DFT results

Within DFT-PBEsol, AlAsGaN (Pmm2, #25) is found to have an electronic density of states near the Fermi level (within about 0.4 eV) of 0.151 states/eV per atom and a mixing energy relative to Ga2AsN and Al2AsN in the P-4m2 structure of -3.185 meV/atom.
ZrAsP (Pmc21) was studied in DFT-PBEsol, where its electronic density of states near the Fermi level (within about 0.4 eV) equals 0.183 states/eV per atom and its mixing energy relative to ZrAs2 and ZrP2 in the Pnma structure equals 22.90 meV/atom.
A neutral V_Hf center (6-fold site) in Ge2Hf3 (P4/mbm, #127) (supercell size: 30 atoms) was studied in DFT-PBEsol, where its electronic density of states near the Fermi level (within about 0.4 eV) equals 0.644 states/eV per atom.
A N_F center in Ag2F (P-3m1, #164) (on 1 of 9 sublattice sites) was studied in DFT (LDA) (remark: doubtful), where its electronic density of states near the Fermi level (within about 0.4 eV) equals 0.193 states/eV per atom.
Within r2SCAN+rVV10, AsCo(010) surface (Pnma, #62) (thickness t = 7.0 Å) is found to have an electronic density of states near the Fermi level (within about 0.4 eV) of 0.561 states/eV per atom, a near-EF spin polarization of -33.28 % and a maximum spin magnetic moment on a single atom of 1.146 μB.
A Cl_S center (next to 3 Mo) in MoS2Se2Ta (P3m1, #156) (25% Cl-doped, under -1.5% (0001) epitaxial strain) was studied in PBE+D3(BJ) (remark: doubtful: the average over energy may be far from the value at the Fermi level itself, and can even change the other way), where its electronic density of states near the Fermi level (within about 0.4 eV) equals 0.538 states/eV per atom.
Within DFT-PBE, Au2CuSc3Si3 (Amm2, #38) is found to have an electronic density of states near the Fermi level (within about 0.4 eV) of 0.266 states/eV per atom and a mixing energy relative to ScCuSi and ScAuSi in the P31m structure of -5.050 meV/atom.
GePd2Si (Pmn21, #31) was studied in DFT-r2SCAN, where its electronic density of states near the Fermi level (within about 0.4 eV) equals 0.273 states/eV per atom.
Within DFT (LDA), a C_N center in MoN2Ta (P-3m1, #164) (C doping level: 5.56%) is found to have an electronic density of states near the Fermi level (within about 0.4 eV) of 0.366 states/eV per atom.
Within GFN1-xTB (tight binding), a Sb_Ge center in GeSi3 (C2, #5) (Sb doping level: 12.5%) is found to have an electronic density of states near the Fermi level (within about 0.4 eV) of 0.228 states/eV per atom.
Within vdW-DF-C09, GeIr3Si2Ti3 (P3, #143) is found to have an electronic density of states near the Fermi level (within about 0.4 eV) of 0.661 states/eV per atom.
A neutral Au_i center in AuGaSc2Te5 (P3m1, #156) (supercell size: 36 atoms) was studied in rev-vdW-DF2, where its electronic density of states near the Fermi level (within about 0.4 eV) equals 0.342 states/eV per atom.